Calculated properties

Ba2Si3O8 (P21) by HSE06 -> computed E_gap 6.28 eV
Mg₄Ti₅N₉ (C2/m), start: r²SCAN by G0W0@r²SCAN -> G0W0 quasiparticle weight at the Fermi level (r2SCAN starting point) 0.64, Fermi-level band narrowing in r2SCAN-based single-shot GW -3 %, occupied quasiparticle bandwidth from one-shot GW on r2SCAN 7.71 eV